DFT results

Task: estimate the rev-vdW-DF2 result for CH3C(C)CHC(C)CH3 adsorbed on Ru(0001) precovered with 2.0 CN per nm² (1.02 nm² cell).
Answer: nearest-neighbour C_ads–Ru_surf distance 1.99 Å and longest C-C bond length in the adsorbate 1.51 Å